{"formula": "α-Al2O3", "sg": "R-3c, no. 167", "case": "point defect Sb_Al", "xc": "DD-RSH-CAM", "remark": "a charge may not be stable; the host's gap may be too wide", "(0/−) thermodynamic transition level above the valence band edge [eV]": 8.06, "(0/−) thermodynamic transition level below the conduction band edge [eV]": 1.92, "(−/2−) thermodynamic transition level above the valence band edge [eV]": 8.14, "(−/2−) thermodynamic transition level below the conduction band edge [eV]": 1.84}
{"formula": "substitutional defect As_In in an unsupported InSe sheet one monolayer thick", "xc": "HSE06 hybrid DFT", "remark": "such values missed their lab check", "(2+/+) thermodynamic transition level above the valence band edge [eV]": 0.19, "(2+/+) thermodynamic transition level below the conduction band edge [eV]": 2.08, "ε(+2/+1) vs. vacuum [eV]": -6.24, "(+/0) thermodynamic transition level above the valence band edge [eV]": 0.70, "(+/0) thermodynamic transition level below the conduction band edge [eV]": 1.57, "ε(+1/0) vs. vacuum [eV]": -5.74}
{"formula": "cubic Y2O3", "case": "F_O–N_O pair, charge-state-specific ground-state geometry", "xc": "r2SCAN meta-GGA", "remark": "the pair may not be bound; not checked against measurements", "(3+/+) thermodynamic transition level above the valence band edge [eV]": 0.64, "linear pressure coefficient of ε(+3/+1) − E_VBM [meV/GPa]": -12, "∂(E_CBM − ε(+3/+1))/∂P [meV/GPa]": 39}
{"formula": "nitrogen substituting for oxygen in amorphous gallium zinc oxide with Ga:Zn = 2:1", "case": "O site, first coordination shell in the undefected structure: 2 Ga (1.82, 1.84 Å) + 1 Zn (1.95 Å)", "xc": "r2SCAN meta-GGA", "remark": "a learned potential made the glass; not checked against measurements, and a related check on crystals missed; one site in one model", "(+/−) thermodynamic transition level above the valence band edge [eV]": 1.00}
{"formula": "2H-WSe2", "case": "point defect La_W", "xc": "r2SCAN+rVV10 with HSE06 band edges", "remark": "not converged with the cell's size; less sure for a partly filled d or f shell; a charge may not be stable; this method missed its lab check", "(2−/3−) thermodynamic transition level above the valence band edge [eV]": 1.31, "(2−/3−) thermodynamic transition level below the conduction band edge [eV]": 0.19}
{"formula": "β-Si3N4", "case": "P_Si–P_Si pair, charge-state-specific ground-state geometry", "xc": "r2SCAN meta-GGA", "remark": "not checked against measurements", "(0/2−) thermodynamic transition level above the valence band edge [eV]": 3.90, "linear pressure coefficient of ε(0/-2) − E_VBM [meV/GPa]": 17, "∂(E_CBM − ε(0/-2))/∂P [meV/GPa]": -3}
{"formula": "free-standing 2H-MoTe2 monolayer with Au at the Mo site", "xc": "dielectric-dependent range-separated hybrid r2SCAN", "remark": "such values missed their lab check", "(2+/+) thermodynamic transition level above the valence band edge [eV]": -0.08, "(2+/+) thermodynamic transition level below the conduction band edge [eV]": 1.99, "ε(+2/+1) vs. vacuum [eV]": -5.48, "(+/0) thermodynamic transition level above the valence band edge [eV]": 0.47, "(+/0) thermodynamic transition level below the conduction band edge [eV]": 1.43, "ε(+1/0) vs. vacuum [eV]": -4.93}
{"formula": "substitutional defect F_Se in an unsupported GaSe sheet one monolayer thick", "xc": "dielectric-dependent range-separated hybrid r2SCAN", "remark": "such values missed their lab check", "(+/0) thermodynamic transition level above the valence band edge [eV]": 1.88, "(+/0) thermodynamic transition level below the conduction band edge [eV]": 1.86, "ε(+1/0) vs. vacuum [eV]": -4.91, "(0/−) thermodynamic transition level above the valence band edge [eV]": 2.36, "(0/−) thermodynamic transition level below the conduction band edge [eV]": 1.38, "ε(0/-1) vs. vacuum [eV]": -4.44}